r²SCAN with semicore states run on amorphous InGaZnO4, O atom (bonded to 2 Ga and 2 Zn at 1.87 to 2.36 Å), defect-free, quenched sample 5 (remark: such values missed their lab check; a learned potential made the glass) finished: electric quadrupole coupling constant C_Q of the O-17 nucleus = -3.54 MHz